Computed values

hydroxylated m-HfO2(001) at a bridging OH coverage of 7.6 nm⁻², surface Hf atom (bonded to 6 O, and to O of the adsorbate; 1.1 Å below the adsorbate-free surface's top heavy atom) beside intact adsorbed acetylacetone (enol), adsorbed at a surface density of 0.95 × 10¹⁴ per cm²; HSE06 ΔSCF on r²SCAN+rVV10 geometries (remark: its lab check passed, but had no case like this; at best metastable, as a reacted form is lower; less sure for a transition metal in a compound); Hf 4f7/2 core-level shift with respect to the substrate line: 0.04 eV